First-principles data

[PBEsol] Si: the Si(001) surface with 1 Ge and 3 O added, and 1 Si removed, structure 8ddc9d: E_rel (start = 0) = -5.38 eV